Calculated properties

Task: estimate the r²SCAN result for Mg2V2O7 in C2/c.
Answer: ⟨V$_{Bader}$⟩(Mg) 5.1 Å³, ⟨V$_{Bader}$⟩(V) 7.4 Å³ and ⟨V$_{Bader}$⟩(O) 17.4 Å³

Q: What does r²SCAN give for ScZr$_3$ in Imm2, orthorhombic?
A: The ⟨V$_{Bader}$⟩(Sc) is 14.2 Å³ and the ⟨V$_{Bader}$⟩(Zr) is 26.8 Å³.

Q: What does r2SCAN+rVV10 give for C$_2$H$_{12}$ClNNa$_2$O$_8$P$_2$ in P2$_1$/m, monoclinic?
A: The ⟨V$_{Bader}$⟩(Na) is 8.3 Å³, the ⟨V$_{Bader}$⟩(C) is 9.5 Å³, the ⟨V$_{Bader}$⟩(P) is 3.5 Å³, the ⟨V$_{Bader}$⟩(O) is 17.6 Å³, the ⟨V$_{Bader}$⟩(N) is 12.1 Å³ and the ⟨V$_{Bader}$⟩(H) is 3.1 Å³.

Q: What does r²SCAN give for Ca$_4$Cu$_5$Si$_3$ in Cm, monoclinic?
A: The ⟨V$_{Bader}$⟩(Ca) is 13.4 Å³, the ⟨V$_{Bader}$⟩(Cu) is 19.4 Å³ and the ⟨V$_{Bader}$⟩(Si) is 23.0 Å³.